Simulation summary

Ge-doped BP (F-43m, 3.12% of P sites substituted, 1.3×10²¹ cm⁻³), periodic dopants in charge state q = 0, undoped lattice parameters from r2SCAN, w/o SOC; TASK on r2SCAN geometries (remark: the same calculation in HSE06 missed its lab check); hole optical mass from rigid-band filling of the pure host to the same carrier concentration: 0.374 m₀; unscreened Drude plasma frequency of the pure host with equivalent rigid-band hole doping: 2.22 eV
AlP (space group F-43m) doped with 7.6×10²⁰ cm⁻³ Zn occupying 3.12% of the Al sublattice, periodic dopants in charge state q = 0, undoped lattice parameters from r2SCAN, w/o SOC; TASK on r2SCAN geometries (remark: the same calculation in HSE06 missed its lab check); hole optical mass from rigid-band filling of the pure host to the same carrier concentration: 0.631 m₀; unscreened Drude plasma frequency of the pure host with equivalent rigid-band hole doping: 1.29 eV
AlP (space group F-43m) doped with 3.8×10²⁰ cm⁻³ Be occupying 1.56% of the Al sublattice, periodic dopants in charge state q = 0, undoped lattice parameters from r2SCAN, w/o SOC; DFT-r2SCAN (remark: the same calculation in HSE06 missed its lab check); hole optical mass from rigid-band filling of the pure host to the same carrier concentration: 0.627 m₀; unscreened Drude plasma frequency of the pure host with equivalent rigid-band hole doping: 0.914 eV
Si3Ge (space group P-4m2) in which Bi replaces 3.12% of the Ge atoms (3.8×10²⁰ cm⁻³), ordered alloy, periodically repeated neutral dopants, lattice constants fixed at the undoped r2SCAN values, no SOC; LAK on r2SCAN geometries (remark: the same calculation in HSE06 missed its lab check; the sampled k-points may miss some valleys); optical effective mass for the same electron doping modelled by a uniform neutralising background instead of dopants: 0.440 m₀; unscreened ωp of the jellium-compensated pristine host at equal electron concentration: 1.09 eV
Ge-doped AlAs (F-43m, 6.25% of As sites substituted, 1.4×10²¹ cm⁻³), periodic dopants in charge state q = 0, undoped lattice parameters from r2SCAN, w/o SOC; LAK on r2SCAN geometries (remark: the same calculation in HSE06 missed its lab check); hole optical mass from rigid-band filling of the pure host to the same carrier concentration: 0.593 m₀; unscreened Drude plasma frequency of the pure host with equivalent rigid-band hole doping: 1.78 eV
fluorine-doped α-Ga2O3 (R-3c), 2.08% O-site substitution, 1.3×10²¹ cm⁻³, periodic dopants in charge state q = 0, undoped lattice parameters from r2SCAN, w/o SOC; DFT-r2SCAN (remark: the same calculation in HSE06 missed its lab check); optical effective mass of the undoped host in the rigid-band approximation at the same electron concentration: 0.438 m₀; unscreened plasmon energy of the undoped host at matched electron density in the rigid-band approximation (RBA): 2.02 eV
α-Ga2O3 (R-3c) doped with Zr on 1.56% of the Ga sites (6.5×10²⁰ cm⁻³), periodic dopants in charge state q = 0, undoped lattice parameters from r2SCAN, w/o SOC; LAK on r2SCAN geometries (remark: the same calculation in HSE06 missed its lab check); optical effective mass of the undoped host in the rigid-band approximation at the same electron concentration: 0.377 m₀; unscreened plasmon energy of the undoped host at matched electron density in the rigid-band approximation (RBA): 1.54 eV
SiGe (F-43m) with Cd on 6.25% of the Ge sites (1.5×10²¹ cm⁻³), ordered alloy, periodic array of neutral dopants, at the undoped r2SCAN lattice, no spin-orbit coupling; TASK on r2SCAN geometries (remark: the same calculation in HSE06 missed its lab check); hole optical mass from rigid-band filling of the pure host to the same carrier concentration: 0.364 m₀; unscreened Drude plasma frequency of the pure host with equivalent rigid-band hole doping: 3.33 eV